Computed values

[HSE06 ΔSCF] SiO2 on Si0.75Ge0.25(110) strained to Si, added F atom (bonded to 1 Si at 1.59 Å; 2.1 Å into the amorphous SiO2 from the interface) at a Si dangling bond (backed by two O and one Si) with added F (charge 0; 1.7 Å into the amorphous SiO2 from the interface) in a stack (remark: atoms' shifts narrowly missed their lab check; one small model of the interface): F 1s core-level energy below the Si₀.₇₅Ge₀.₂₅ valence band maximum, with one-point calibration to experiment = 685.72 eV
[HSE06 on r2SCAN geometries] gallium zinc oxide (amorphous, 5 Ga per 1 Zn), O atom (bonded to 2 Ga and 1 Zn; 3.79 Å from the defect) at interstitial H (charge -1; as a hydroxyl; nearest metals Ga at 2.4 Å, Ga at 2.5 Å, Zn at 2.8 Å, Ga at 2.9 Å and Ga at 3.0 Å) (remark: such values missed their lab check; a learned potential made the glass; metals trap two of the electrons; includes a lasting rearrangement of the glass): ¹⁷O NMR quadrupolar coupling parameter C_Q = 6.04 MHz